Computed values

H-containing amorphous SiBCN (8 at.% H, simulated as Si<sub>28</sub>B<sub>24</sub>N<sub>54</sub>C<sub>8</sub>H<sub>10</sub>), one H2O molecule, at one cell's lowest site, centred 2.28 Å from the nearest atom of the undisturbed glass, closest contact O to Si 2.20 Å
functional: r2SCAN on r2SCAN+rVV10 geometries
remark: not checked against measurements; the glass is a bond-switching model; for the intact gas, which may also react with the glass
solution energy E<sub>sol</sub> (gas-phase reference, negative = bound): -0.71 eV

an extra Ba atom in hydrogenated amorphous silicon carbonitride (SiCN:H) with 39% H, charge +1, Fermi level at mid-gap, mean over cells' lowest sites
functional: HSE06 on r2SCAN geometries
remark: not checked against measurements; the glass is a bond-switching model; charge or spin leaves the guest in some cells; the glass settled further in some cells
solution energy relative to a free Ba atom: -1.75 eV

PSG with a 1:8 P:Si atomic ratio (modeled as Si<sub>32</sub>P<sub>4</sub>O<sub>74</sub>), one CH4 molecule, at one cell's lowest site, centred 2.99 Å from the nearest atom of the undisturbed glass, closest contact H to O 2.53 Å
functional: PBE0-D3(BJ) on r2SCAN+rVV10 geometries
remark: not checked against measurements; the glass is a bond-switching model
solution energy E<sub>sol</sub> (gas-phase reference, negative = bound): -0.28 eV

extra Mg atom in densified amorphous SiO<sub>2</sub>, charge +2, Fermi level at mid-gap, mean over cells' lowest sites
functional: r2SCAN+rVV10 on r2SCAN geometries
remark: not checked against measurements; the glass is a bond-switching model
heat of solution relative to bulk Mg: -0.77 eV
solution energy relative to a free Mg atom: -2.59 eV

excess W atom in non-crystalline Hf<sub>41</sub>Si<sub>11</sub>N<sub>48</sub>, relaxed from the largest voids, mean over sites
functional: r2SCAN
remark: not checked against measurements; a learned potential made the glass
heat of solution relative to bulk W: 2.00 eV

densified amorphous SiO2, one Ar atom, at one cell's lowest site, centred 2.98 Å from the nearest atom of the undisturbed glass, closest contact Ar to O 3.06 Å
functional: r2SCAN+rVV10
remark: not checked against measurements; the glass is a bond-switching model
solution energy E<sub>sol</sub> (gas-phase reference, negative = bound): -0.26 eV
zero-point energy correction to the solution energy: 0.02 eV

interstitial Al in amorphous SiOCN containing 11% H, charge +1, Fermi level at mid-gap, mean over cells' lowest sites
functional: r2SCAN
remark: not checked against measurements; the glass is a bond-switching model
heat of solution relative to bulk Al: 0.51 eV
solution energy relative to a free Al atom: -3.08 eV

interstitial Rh atom in fluorinated silicate glass (SiOF) containing 7% F, charge +2, Fermi level at mid-gap, mean over cells' lowest sites
functional: HSE06 on r2SCAN geometries
remark: not checked against measurements; the glass is a bond-switching model
solution energy relative to a free Rh atom: 0.93 eV